We ran r²SCAN+D3(BJ)-ATM on tetragonal Al1 B2 N2 P1 (100) (I-4m2, #119) (film 7.4 angstroms in thickness) and found that its theoretical E_g^dir is 1.044 eV.